Simulation summary

| Crystal | Space group | Case | Theory | Density of electronic states g(E) within roughly 0.4 eV on either side of the Fermi level [states/eV per atom] |
|---|---|---|---|---|
| Zr₂TaMoC₄ | P1 | neutral interstitial hydrogen (Hᵢ), 32-atom simulation cell | PBEsol | 0.312 |